C19H12INO (P21) | r2SCAN+rVV10 | number of 2p electrons per nitrogen atom in filled states 2.4 | normalized first moment of the occupied N 2p projected density of states about the VBM -6.85 eV | number of 5p electrons per iodine atom in filled states 4.9 | normalized first moment of the occupied I 5p projected density of states about the VBM -1.73 eV
LaZn₂Sb₂ (P-3m1) | r2SCAN+rVV10 | number of 5s electrons per antimony atom in filled states 1.7 | Sb 5s-band center vs. EF (occupied states) -10.10 eV | number of 5p electrons per antimony atom in filled states 4.2 | Sb 5p-band center vs. EF (occupied states) -3.30 eV
TlInCr₂O₈·2H₂O (C2/m) | DFT (r2SCAN) | number of 5p electrons per indium atom in filled states 0.7 | normalized first moment of the occupied In 5p projected density of states about the VBM -4.56 eV | number of 3d electrons per chromium atom in filled states 3.9 | normalized first moment of the occupied Cr 3d projected density of states about the VBM -4.03 eV | number of 2p electrons per oxygen atom in filled states 4.7 | normalized first moment of the occupied O 2p projected density of states about the VBM -2.78 eV
ordered Zr₂In₀.₅Al₀.₅ (C2/m) | DFT (r2SCAN) | number of 3p electrons per aluminum atom in filled states 2.3 | Al 3p-band center vs. EF (occupied states) -2.17 eV
ZrTa3B4 (Pmm2) | DFT (r2SCAN) | number of 4d electrons per zirconium atom in filled states 3.0 | Zr 4d-band center vs. EF (occupied states) -2.43 eV | number of 5d electrons per tantalum atom in filled states 3.9 | Ta 5d-band center vs. EF (occupied states) -2.89 eV | number of 2p electrons per boron atom in filled states 2.5 | B 2p-band center vs. EF (occupied states) -4.17 eV
La₅Ru₃Ge₂ (I2₁3) | DFT (r2SCAN) | number of 5d electrons per lanthanum atom in filled states 2.2 | La 5d-band center vs. EF (occupied states) -2.13 eV | number of 4f electrons per lanthanum atom in filled states 0.2 | La 4f-band center vs. EF (occupied states) -1.60 eV | number of 4d electrons per ruthenium atom in filled states 7.4 | Ru 4d-band center vs. EF (occupied states) -2.16 eV
Cs₂EuF₆ (P-3m1) | DFT (r2SCAN) | number of 5p electrons per cesium atom in filled states 5.9 | normalized first moment of the occupied Cs 5p projected density of states about the VBM -4.42 eV | number of 5d electrons per europium atom in filled states 1.1 | normalized first moment of the occupied Eu 5d projected density of states about the VBM -2.10 eV | number of 4f electrons per europium atom in filled states 5.9 | normalized first moment of the occupied Eu 4f projected density of states about the VBM -1.44 eV
Mg₄PdZn (I422) | DFT (r2SCAN) | number of 4d electrons per palladium atom in filled states 9.7 | Pd 4d-band center vs. EF (occupied states) -3.45 eV | number of 3d electrons per zinc atom in filled states 10 | Zn 3d-band center vs. EF (occupied states) -7.65 eV
Cs₂NbF₆ (P-3m1) | DFT (r2SCAN) | number of 5p electrons per cesium atom in filled states 5.9 | normalized first moment of the occupied Cs 5p projected density of states about the VBM -9.23 eV | number of 4d electrons per niobium atom in filled states 2.5 | normalized first moment of the occupied Nb 4d projected density of states about the VBM -5.63 eV | number of 2p electrons per fluorine atom in filled states 5.6 | normalized first moment of the occupied F 2p projected density of states about the VBM -6.36 eV
Ba₄IrAu (C2/c) | r2SCAN+rVV10 | number of 5p electrons per barium atom in filled states 6.0 | Ba 5p-band center vs. EF (occupied states) -14.08 eV | number of 5d electrons per iridium atom in filled states 8.9 | Ir 5d-band center vs. EF (occupied states) -1.90 eV | number of 5d electrons per gold atom in filled states 9.8 | Au 5d-band center vs. EF (occupied states) -4.80 eV
SrNi₂(PO₄)₂·2H₂O (C2/m) | r2SCAN+U | number of 3d electrons per nickel atom in filled states 8.2 | normalized first moment of the occupied Ni 3d projected density of states about the VBM -2.50 eV | number of 1s electrons per hydrogen atom in filled states 0.4 | normalized first moment of the occupied H 1s projected density of states about the VBM -8.24 eV | number of 3p electrons per phosphorus atom in filled states 1.0 | normalized first moment of the occupied P 3p projected density of states about the VBM -5.21 eV
BaAu₄Bi₂ (I4/mmm) | r2SCAN+rVV10 | number of 6p electrons per bismuth atom in filled states 3.4 | Bi 6p-band center vs. EF (occupied states) -3.57 eV